Crystal  System  Functional  Remark  log10(r_net / s⁻¹) per site at 150 °C, competing reactions neglected  log10(r_net / s⁻¹) per site at 250 °C, competing reactions neglected  log10(r_net / s⁻¹) per site at 350 °C, competing reactions neglected  log10(r_net / s⁻¹) per site at 450 °C, competing reactions neglected
methyl-terminated amorphous SiO2 with residual OH (2.8 Si-CH3 and 1.4 OH per nm²), a model of SiOCH  reaction Mo(cht)(CO)3 → Mo(cht)(CO)2* + CO (Mo(cht)(CO)3 = tricarbonyl(cycloheptatriene)molybdenum), A = 1.45 nm², P = 10 Pa  transition-state theory on r2SCAN+rVV10  this method missed its lab check on sticking probabilities; one patch of a glass that a learned potential made; the slab may have a lower form; with estimated vibrations  -13.1  -10.9  -9.3  -8.2
OH-terminated amorphous Al2O3 (7.2 OH nm⁻²)  reaction C5H7O2* + H* → Hacac at a full inhibitor layer of acetylacetone (enol) (bound by Hacac + OH* → C5H7O2* + H2O; 3.6 per nm²), cell footprint 1.11 nm²  transition-state theory on ωB97M-V//r2SCAN+rVV10  r2SCAN+rVV10 missed its lab check on layers' densities and losses; one patch of a glass that a learned potential made; the loss may only thin the layer; the slab has a lower form  0.4  2.9  4.5  5.8